compound  space group  theory  computed band gap [eV]
ThCm2O5  #166  HSE  4.79